DFT results

- SnGeO2 [Pc], +0.5% biaxial strain in the (010) plane: rev-vdW-DF2 median optical transition energy 4.658 eV, E(ε) − E(0) 0.031 meV atom⁻¹, half-trace of the in-plane stress tensor (compression negative) 0.239 GPa
- monoclinic K₂Sn₂O₅ [#12]: r²SCAN median optical transition energy 8.877 eV
- tetragonal Ag₃CuS₂ [#88], biaxially strained by +0.8% in the (001) plane: GGA-PBEsol median optical transition energy 3.331 eV, E(ε) − E(0) 0.134 meV atom⁻¹, half-trace of the in-plane stress tensor (compression negative) 0.240 GPa
- monoclinic LaIn₂BiSe₄ [#10], biaxially strained by +2.4% in the (010) plane, cell otherwise fixed: r²SCAN median optical transition energy 3.146 eV, E(ε) − E(0) 8.642 meV atom⁻¹, half-trace of the in-plane stress tensor (compression negative) 1.831 GPa
- cubic ScB₃N₄ [#215], ordered, space group P4̄2m: OFR2 median optical transition energy 8.200 eV
- tetragonal In₇N₂P₅ [#119]: HSE (remark: doubtful) median optical transition energy 4.870 eV
- tetragonal Tl₂ZnF₄ [#139], biaxially strained by -2% in the (001) plane: r²SCAN median optical transition energy 7.741 eV, E(ε) − E(0) 4.514 meV atom⁻¹, half-trace of the in-plane stress tensor (compression negative) -2.011 GPa
- orthorhombic YCuO₃ [#57]: r²SCANh (remark: doubtful: the result may have an error that comes from the set-up or the analysis) median optical transition energy 4.674 eV